DFT results

compound  space group  case  theory  remark  result
LuCu2  Imma  (101) top surface, current along [11-1], single crystal with fully diffuse surfaces  r2SCAN + a Boltzmann size-effect model  not checked against measurements; its bulk resistivity comes from a calculation that missed its lab check  ρ(295 K) of a square wire, w = h = 5 nm 52.5 μΩ cm; ρ(295 K) of a square wire, w = h = 10 nm 37.1 μΩ cm; ρ(295 K) of a square wire, w = h = 20 nm 29.3 μΩ cm
amorphous indium-gallium oxide (1:2 In:Ga)  -  O atom (bonded to 2 In and 2 Ga at 1.89 to 2.39 Å), no defects, quench #5  r2SCAN meta-GGA  such values missed their lab check; a learned potential made the glass  oxygen-17 quadrupolar coupling C_Q -2.24 MHz; quadrupole asymmetry parameter η 0.41
clean AlN(11-20)  -  neutral Mg atom on Al's site, 1.07 nm² cell  HSE06-D3(BJ)//r2SCAN+rVV10  its electronic state is in doubt; its k-points omit Γ, so the gap may be too wide  calculated gap of the thin slab with its surface states (with Mg in the fourth atomic layer) 0.54 eV; highest occupied level of the slab (with Mg in the fourth atomic layer, relative to vacuum) -5.83 eV; lowest unoccupied level of the slab (with Mg in the fourth atomic layer, relative to vacuum) -5.29 eV; calculated gap of the thin slab with its surface states (with Mg in the fifth atomic layer) 0.36 eV; highest occupied level of the slab (with Mg in the fifth atomic layer, relative to vacuum) -6.58 eV; lowest unoccupied level of the slab (with Mg in the fifth atomic layer, relative to vacuum) -6.21 eV
the gas-phase dissociative ionization e⁻ + Si(NMe2)2(OMe) → Si(NMe2)(OMe) + NMe2⁺ (rearranged) + 2 e⁻  -  -  PBE0-D3(BJ)//ωB97X-D3(BJ)  not checked against measurements  thermochemical threshold at 0 K 7.80 eV
transition state no. 3 for Si-N bond cleavage of the SiBN cluster model SiF3-NHBH2 by aqueous H3O⁺-assisted acid hydrolysis  -  3 further explicit waters, etchant at 1 mol/L, associative path; at this point: H transfer  ωB97M-V/SMD//B3LYP-D4  -  Wiberg bond index of the Si–N bond to the leaving group 0.55; IAO-derived charge of the silicon center 1.96 e; q_IAO(leaving N) -0.93 e
intermediate in the aqueous cleavage of the Si-C bond of SiF3-CH3 (a cluster model of a low-k organosilicate) by H3PO4  -  3 further explicit waters, etchant at 1 mol/L, associative path; at this point: adduct  ωB97M-V/SMD//B3LYP-D4  -  Wiberg bond index of the newly formed Si–O bond 0.42
stack of two identically oriented WSi2N4 monolayers in the AbBcBbA BcCaCcB arrangement  -  strain: -2% biaxial, stacking order: bottom → top, anions: uppercase  rev-vdW-DF2  not checked against measurements  E_VBM − E_vac (top side) -5.515 eV; conduction band edge with respect to the vacuum level above the slab -3.125 eV
H-passivated Si(100)-2×1 surface made up of H–Si–Si–H dimers  -  band of the bend of CH bonded to two C (mixed with the skeletal bend at C bonded to two C and Si; the 8th highest in wavenumber of 9 such; one mode per cell) at the reacting site after the step Si-H* + SiPh(OMe)3 → Si-SiPh(OMe)2* + MeOH, computational cell 1.2 nm² in area  DFT (PBEsol)  not checked against measurements; the product may have lower forms; rough, from few k-points  sum of the two in-plane components of the infrared intensity per cell 3.1 km/mol
single Ti adatom at a triangular-microfacet step edge (B step) on the (111) face of Cu  -  -  transition-state theory on PBEsol with r2SCAN+rVV10's prefactor  the same calculation in r2SCAN+rVV10 missed its lab check on barriers; only a scale, as the barrier is under 3 kT  per-path rate constant for adatom hopping on the terrace at 25 °C 6.9e+11 s⁻¹; per-path rate constant for adatom hopping on the terrace at 100 °C 8.4e+11 s⁻¹; per-path rate constant for adatom hopping on the terrace at 250 °C 1e+12 s⁻¹; per-path rate constant for adatom hopping on the terrace at 400 °C 1.2e+12 s⁻¹
zinc blende GaN with Mg on 25% of the cation sites and Mo on 8.33% of the cation sites  -  stress-free, one quasi-random Ga32Mg12Mo4N48 cell  HSE06 on r2SCAN+rVV10 geometries  not checked against measurements  ΔE vs. wurtzite (B4) -13.1 meV per formula unit
a-SiO2 surface with an areal OH density of 4.1 × 10¹⁴ cm⁻²  -  reaction O-SiMe2Cl* + H2O → O-SiMe2(OH)* + HCl (co-reactant's ligand exchange; following O-H* + SiMe2Cl2 → O-SiMe2Cl* + HCl; the grafted Si is bonded to one O of the surface), simulation box cross-sectional area: 1.45 nm2  transition-state theory on r2SCAN+rVV10  this method missed its lab check on barriers; one patch of a glass that a learned potential made  log10 of the gas-surface reaction rate per available site (s⁻¹) at a reactant partial pressure of 1 Torr and 100 °C -5.9; log10 of the gas-surface reaction rate per available site (s⁻¹) at a reactant partial pressure of 1 Torr and 200 °C -4.5; log10 of the gas-surface reaction rate per available site (s⁻¹) at a reactant partial pressure of 1 Torr and 300 °C -3.6; log10 of the gas-surface reaction rate per available site (s⁻¹) at a reactant partial pressure of 1 Torr and 400 °C -2.9; log_10 k(100 °C) for barrier crossing by the adsorbed reactant (k in s⁻¹) -2.8; log_10 k(200 °C) for barrier crossing by the adsorbed reactant (k in s⁻¹) -0.2
0°-aligned MgCl2-on-GaS heterobilayer in the AbbA CaB registry  -  stacking sequence read from the bottom up, capital letters denote anions, lattice-matched by strain  DFT-LDA  not checked against measurements  stacking energy ΔE referenced to AbbA BcA 0.79 meV per unit cell; van der Waals gap (distance between facing atomic planes) 3.027 Å; electrostatic potential of the top vacuum region relative to the bottom one 119.3 mV; frequency of the shearing vibration between rigid layers 18.3 cm^-1; rigid-layer breathing mode frequency 35.9 cm^-1
interstitial C hopping along the (113) twin boundary in C54-type TiSi2  -  a, b, c in order of increasing length  DFT (PBEsol)  not checked against measurements  migration energy along [1-10] 1.69 eV; migration barrier in the plane, perpendicular to [1-10] 1.88 eV; lowest-direction migration energy relative to bulk 0.75 eV; migration barrier in the easiest direction minus the bulk's, plus the segregation energy -1.08 eV
clean Ni(111)  -  reaction NH3 → NH2* + H* (dissociative adsorption), slab model with a 0.83 nm² lateral cell  r2SCAN+rVV10  -  Bader charge of the reacting Ni atom at the transition state 0.15 e; Bader charge of the reacting N atom at the transition state -1.06 e; Bader charge of the reacting H atom at the transition state 0.09 e
gas-phase dissociative ionization e⁻ + CoCp(CO)(NMe3) → CoCp(NMe3)⁺ + CO + 2 e⁻  -  -  r2SCAN-D4//ωB97X-D3(BJ)  not checked against measurements; a ground state's spin is unsure  thermochemical threshold at 0 K 7.29 eV
reaction CuCl* + H* → Cu* + HCl* on Al/Cu-terminated θ-CuAl2(101)  -  -  harmonic transition-state theory on optB88-vdW//rev-vdW-DF2  the same calculation in rev-vdW-DF2 missed its lab check on barriers; the saddle is only one stage's, and another may be higher; DFT didn't follow the whole path  log10 k_fwd (s⁻¹ per site, unit coverages) at 200 °C -2.9; log10 k_fwd (s⁻¹ per site, unit coverages) at 300 °C 0.0; log10 k_fwd (s⁻¹ per site, unit coverages) at 400 °C 2.0; log10 of the backward rate constant in site⁻¹ s⁻¹ at 300 °C and unit coverages 11.0